DFT results

A Se dopant on a S site in silver copper sulfide (AgCuS) (Cmcm) (1 out of 8) was studied in PET-MAD-S 1.6 (machine-learned potential), where its energy of substitution equals 0.24 eV. Within r2SCAN meta-GGA, Y4SiSe3 (I4/mmm) is found to have a density of electronic states g(E) within roughly 0.4 eV on either side of the Fermi level of 0.328 states/eV per atom. Within r2SCAN meta-GGA, a (100) slab of SrIn₂Bi (approximately 10 Å thick, indexed in the ordered unit cell, with Tl on the outermost In sites) is found to have a WF of 2.94 eV. Within HSE06 hybrid DFT, the (100) surface of Ga5P2AsSb2 (Imm2) (8.1 Å film) is found to have a computed Eg of 1.20 eV. Within PBEsol0, a neutral missing Cd atom (site 1 of 3) in Cd₃Zn₄O₇ (Cm) (28 atoms/cell) is found to have a computed electronic gap between occupied and empty levels of 1.225 eV, a total magnetization of the cell of 2 μ_B and a largest atomic spin magnetic moment of 0.656 μ_B. Within DFT-LDA, P substituting for Se in CdInAlSe4 (I-4) (1 in 20) (remark: doubtful: it includes the strain energy of another functional's geometry) is found to have an energy of substitution of 2.08 eV. Within DFT-LDA, Pd₂Au₂Al (I4/mmm) is found to have an atomic volume of 14.9 Å3/atom. Within r2SCAN+D3(BJ), the (010) surface of gallium tantalate (GaTaO₄) (Pbcn) (film thickness 17.4 Å) is found to have an E_vac − E_CBM of 3.75 eV. RaI₂Br₂ (P1) was studied in r2SCAN meta-GGA, where its atomic volume equals 41.4 Å3/atom. The (010) surface of CdHg4SeTe4 (Imm2) (6.8 Å film) was studied in HSE06 hybrid DFT, where its ionisation energy equals 5.33 eV. A Pb dopant on a Sc site in YScIn₂N₄ (P2/m) (1 out of 4) was studied in MACE-MPA-0 (machine-learned potential), where its energy of substitution equals 5.54 eV. Within DFT (PBEsol), the (110) Hf₄C₃N surface (P4/mmm) (film thickness 4.6 Å) is found to have a density of electronic states g(E) within roughly 0.2 eV on either side of the Fermi level of 0.263 states/eV per atom. Within optB88-vdW, Ag substituting for Rh in Hf2RuRh (Fm-3m) (1 in 8) is found to have a density of electronic states g(E) within roughly 0.4 eV on either side of the Fermi level of 0.714 states/eV per atom. Within WC, the (110) TaIrZn₂ surface (F-43m) (film thickness 6.5 Å) is found to have a WF of 4.62 eV. Within rVV10, a neutral Se vacancy (site 2 of 2) in Pd3Se4 (R-3m) (28-atom cell, Pd-rich) is found to have a formation energy E_f of 0.88 eV. Within HISS, D88 Zr₅Si₃ is found to have a density of electronic states g(E) within roughly 0.4 eV on either side of the Fermi level of 0.352 states/eV per atom. A neutral I-on-Yb antisite in YbBi₂O₄I (P4/mmm) (32-atom simulation cell, with respect to the elemental phases) was studied in DFT (PBEsol), where its formation energy E_f equals 8.35 eV. A neutral missing P atom (site 2 of 2) in B₄P₂AsSb (R3m) (72-atom simulation cell, with respect to the elemental phases) was studied in DFT (PBEsol), where its formation energy E_f equals 5.67 eV. the (010) NbWMo₄ surface (Cmm2) (film thickness 6.7 Å) was studied in DFT (PBEsol), where its WF equals 4.80 eV. A B dopant on a C site (4-fold site) in GeSi₃C₃Sn (Amm2) (1 out of 12) was studied in DFT (PBEsol), where its density of electronic states g(E) within roughly 0.4 eV on either side of the Fermi level equals 0.078 states/eV per atom. Sc₂VFeO₆ (P2₁/c) was studied in optB88-vdW, where its density of electronic states g(E) within roughly 0.4 eV on either side of the Fermi level equals 0.685 states/eV per atom, its spin polarization P close to the Fermi level equals -15.27 % and its largest atomic spin magnetic moment equals 2.165 μ_B. A (010) slab of MnCr₂TaO₈ (approximately 10 Å thick, indexed in the ordered unit cell, with S on the outermost O sites) was studied in HSE06 hybrid DFT (remark: doubtful: the cells may differ in a second way, such as a distortion that only some of them made, so their differences needn't come from the stated change), where its total magnetic moment per atom equals 0.83 μB/atom. Within HSEsol, the (110) Sc₃BiTe₂ surface (I4/mmm) (film thickness 8.8 Å) (remark: doubtful: it includes the strain energy of another functional's geometry) is found to have a γ_surf of 0.47 J m⁻². As substituting for Te (site 1 of 4) in a sheet of Sb2STe2 (1 in 8) was studied in LAK (remark: doubtful), where its WF equals 5.56 eV.